Computed values

compound  system  functional  ⁷³Ge NQCC (eQV_zz/h) [MHz]  atomic spin population (Voronoi partitioning) [electrons]
rutile germanium(IV) oxide  Zn replacing Ge (Zn<sub>Ge</sub>), charge -1, spin 1/2, about D2h symmetry, nucleus: Ge with 6 O at 1.87 to 1.91 Å, 5.74 Å from the atom with the most spin, mean of 2 alike  DD-PBE0 on HSE06 geometries  18.3  0.000